rev-vdW-DF2 predicts that TiO2 (space group P3221) (biaxially strained by +1.6% in the (0001) plane, cell otherwise fixed) has a lowest optical phonon at the zone centre (negative if imaginary) of 43.13 cm⁻¹.